Calculated properties

[HSE06] Cu2ZnSnS4 (I-42m), Pd substituting for Sn, 1 in 4: calculated maximum gap around the Fermi energy = 0.525 eV, calculated energy gap between occupied and unoccupied states = 0.000 eV